Simulation summary

AlGeZr₄ (I422, No. 97) was studied in DFT (r2SCAN), where its average net Bader charge per Zr atom equals 0.75 e, its average net Bader charge per Al atom equals -0.92 e and its average net Bader charge per Ge atom equals -2.07 e.